Mo/Au(111) (single adatom, 3% biaxial tensile strain) was studied in r2SCAN+rVV10 (remark: the adatom is metastable, as it's lower once it enters or rearranges the surface; functionals disagree on its spin), where its shortest distance to an Au atom at the most stable adsorption site equals 2.67 Å, its height h at the preferred adsorption site, above the top atom of the clean surface equals 1.80 Å, its Bader charge at the lowest-energy site equals 0.74 e and its abs(μ_spin) on the adatom (Hirshfeld, lowest site) equals 3.93 μ_B.